DFT results

Crystal & System & Theory & Remark & Initial-state term of ΔEB(Si 2p) relative to the same atom in the defect-free model [eV] & Si 2p chemical shift due to final-state effects, relative to the same atom in the defect-free system [eV] \\
\hline
SiO2 on the (0001) and (000-1) surfaces of 4H-SiC & Si atom (bonded to 1 H at 1.48 Å and 3 C at 1.86 to 1.88 Å; bonded to the added H; 0.9 Å into the 4H-SiC from the interface at the Si face (0001) of 4H-SiC) at interstitial H (charge 0; spin moment 1 μB; 0.6 Å into the amorphous SiO2 from the interface at the Si face (0001) of 4H-SiC) in a stack & PBEsol ΔSCF on HSE06 geometries & atoms' shifts narrowly missed their lab check; one small model of the interface; the frozen core made Si's shifts 12% too large in test molecules & -0.43 & 0.18 \\
SiO2-covered Si(110) (model #2) & Si atom (bonded to 4 O at 1.61 to 1.65 Å; 4.7 Å from the defect's centre; 4.1 Å into the amorphous SiO2 from the interface) at a Si dangling bond (backed by three O) (charge 0; spin moment 1 μB; 3.5 Å into the amorphous SiO2 from the interface) in a stack & PBEsol ΔSCF on HSE06 geometries & atoms' shifts narrowly missed their lab check; one small model of the interface; the frozen core made Si's shifts 12% too large in test molecules & 0.01 & -0.01 \\